Compound, Symmetry, System, Method, Result
alumina, No. 148, -1.5% (0001) biaxial strain, rigid-ion Morse (force field), elastic strain energy 7.896 meV per atom; avg. in-plane stress (+ = tension) -10.01 GPa
ZrRbCsCl6, No. 216, "[110] axis strained by +1.6%, remaining dimensions unchanged", PET-OMAD-S (machine-learned potential), elastic strain energy 0.463 meV per atom; σ_uniaxial (tensile > 0) 0.287 GPa
In6P3As2Sb, No. 115, -3.6% axial strain in the [110] direction, DFT-PBEsol, elastic strain energy 5.244 meV per atom; σ_uniaxial (tensile > 0) -1.619 GPa
SrCd2As2, P-3m1, +1.2% biaxial strain in the (0001) plane, PET-MAD-S 1.6 (machine-learned potential), elastic strain energy 2.406 meV per atom; avg. in-plane stress (+ = tension) 1.218 GPa
SnSi4C2Ge3, Cm, -1% uniaxial strain along [001], SevenNet-l3i5 (machine-learned potential), elastic strain energy 0.684 meV per atom; σ_uniaxial (tensile > 0) -1.238 GPa
InSc2N3, No. 164, -2% (10-10) biaxial strain, PET-OMAD-S (machine-learned potential), elastic strain energy 12.49 meV per atom; avg. in-plane stress (+ = tension) -8.870 GPa
Nb3V3As2, R32, +1.6% uniaxial strain along [11-20], DFT (LDA), elastic strain energy 2.632 meV per atom; σ_uniaxial (tensile > 0) 3.763 GPa
ReMgSrBaO6, No. 216, "[001] axis strained by +1.5%, remaining dimensions unchanged", PET-OMat-S (machine-learned potential), elastic strain energy 1.789 meV per atom; σ_uniaxial (tensile > 0) 2.796 GPa